First-principles data

MgCu2-type ScNi2, neutral point defect N(i), 24-atom simulation cell, Ni-rich chemical potentials | r2SCAN | formation energy E_f: -0.09 eV
Ga2AlP3(11-20) surface [No. 156], film thickness 5.8 Å | PBE | surface energy σ: 0.85 J m⁻²
IrPt2PdSi4 [Pm] | PET-OMat-S (machine-learned potential) | B_0: 177 GPa
SiC [P63/mmc], (10-10) surface, 12.4 Å film | PET-OMat-S (machine-learned potential) | surface energy σ: 2.62 J m⁻²; vs experimental value: SiC (hexagonal, P63mc): mean surface energy = 3 J/m²
zinc-blende InP [F-43m], (110) surface, 16.9 Å film | PBE | surface energy σ: 0.59 J m⁻²; vs experimental value: surface energy = 0.86 J/m² ((110) face, fracture surface energy)
MnP-type IrSi [Pnma], (001) surface, 12.5 Å film | PBEsol | density of states within about 0.2 eV of the Fermi energy: 0.466 states/eV per atom
Th2SeS5 [Pm], sheet, 1 layer | rVV10 | cleavage energy E_cl: 0.32 J m⁻²
ZnTe(110) surface [No. 216], film thickness 17.3 Å | PBE (remark: doubtful: it includes the strain energy of another functional's geometry) | surface energy σ: 0.31 J m⁻²; vs experimental value: surface energy = 0.56 J/m² ((110) face, fracture energy, fracture experiments)